With HSE06 ΔSCF on r2SCAN+rVV10 geometries, we obtain for a surface Ga atom (bonded to 5 O, and to O of the adsorbate; 1.7 Å below the adsorbate-free surface's top heavy atom) beside reacted HCOOH (split into CHO2 (on Ga) and H (on O)) on hydroxylated β-Ga2O3(010), with 5.8 terminal OH and 5.8 bridging OH per nm² (coverage 0.73 per nm²) (remark: its lab check passed, but had no case like this; other products may be lower) a ΔBE(Ga 2p3/2) vs. the substrate peak of -0.03 eV.
Calculations on a surface Ga atom (bonded to 3 N, and to W of the adsorbate; level with the adsorbate-free surface's top heavy atom) beside intact adsorbed W(CO)6 on bare GaN (10-10) substrate (coverage = 1.01/nm2) with PBEsol ΔSCF on r2SCAN+rVV10 geometries (remark: its lab check passed, but had no case like this; at best metastable, as a reacted form is lower) yield a ΔBE(Ga 2p3/2) vs. the substrate peak of 0.91 eV.
With PBEsol ΔSCF on r2SCAN+rVV10 geometries, we obtain for a surface Ga atom (bonded to 3 As, and to N of the adsorbate; 0.3 Å below the adsorbate-free surface's top heavy atom; one of 2 alike) beside intact adsorbed Ti(NMe2)4 on bare GaAs (110) substrate (coverage = 0.74/nm2) (remark: its lab check passed, but had no case like this) a ΔBE(Ga 2p3/2) vs. the substrate peak of -0.09 eV.
With r2SCAN ΔSCF on r2SCAN+rVV10 geometries, we obtain for a Ga atom (bonded to 2 C, and to N of the surface) of intact adsorbed GaEt3 on bare β-Si3N4(0001) (coverage 0.67 per nm²) (remark: not checked against measurements; the surface is metastable, as it has a lower form; partly dissociated, with a bond stretched by over 18%; at best metastable, as a reacted form is lower) a Ga 2p3/2 core-level binding-energy shift relative to Ga bonded to 3 C in gaseous GaEt3 of 0.55 eV, an initial-state part of the Ga 2p3/2 shift (relative to Ga bonded to 3 C in gaseous GaEt3) of 1.78 eV and a final-state (screening) part of the Ga 2p3/2 shift (relative to Ga bonded to 3 C in gaseous GaEt3) of -1.23 eV.
With PBEsol ΔSCF on r2SCAN+rVV10 geometries, we obtain for a surface Ga atom (bonded to 3 O, and to N of the adsorbate; 1.1 Å below the adsorbate-free surface's top heavy atom) beside the adsorbed product of the step O-Zr(C5H5)(NMe2)2* + H2O → O-Zr(C5H5)(NMe2)(OH)* + HNMe2 (earlier: ZrCp(NMe2)3 binds at O-H and loses NMe2 as HNMe2) on InGaZnO4 (amorphous, 6.9 surface OH per nm²) (coverage = 0.86/nm2) (remark: its lab check passed, but had no case like this; one small patch, and a learned potential made the glass; the surface is metastable, as it has a lower form; the product may have lower forms) a ΔBE(Ga 2p3/2) vs. the substrate peak of 0.21 eV.
With PBEsol ΔSCF on r2SCAN+rVV10 geometries, we obtain for a Ga atom (bonded to 3 C, and to O of the surface) of intact adsorbed GaEt3 on bare m-HfO2(001) surface (coverage = 0.95/nm2) (remark: not checked against measurements; the surface is metastable, as it has a lower form) a Ga 2p3/2 core-level binding-energy shift relative to Ga bonded to 3 C in gaseous GaEt3 of -0.90 eV.